When TaAlSeS3 (#12) is calculated with HSE06+D3(BJ) (remark: doubtful: it includes the strain energy of another functional's geometry), the alloy formation enthalpy from the P2/m parent compounds AlTaS4 and AlTaSe4 is 0.612 meV per atom. When AlTaSe3S (C2/m) is calculated with HSE06+D3(BJ) (remark: doubtful: it includes the strain energy of another functional's geometry), the alloy formation enthalpy from the P2/m parent compounds AlTaS4 and AlTaSe4 is 1.443 meV per atom.